compound & case & theory & remark & Zn 2p core-level shift (CLS) from the mean Zn binding energy in the pristine film [eV] \\
\hline
amorphous InGaZnO4 (cooled at 3 K/ps) & Zn atom (neighbours O at 1.90, 1.90, 2.04 and 2.13 Å; nearest metal Ga at 2.91 Å), defect-free, quenched sample 5 & LAK ΔSCF on r2SCAN geometries & not checked against measurements; a learned potential made the glass & 0.10 \\